First-principles data

[PBEsol] In2TeS (Pmn2_1), (100) face, slab thickness = 8.5 Å: electron affinity = 4.21 eV
[PBEsol] In2GaSb3 (I-4m2), (100) face, slab thickness = 4.5 Å: electron affinity = 4.05 eV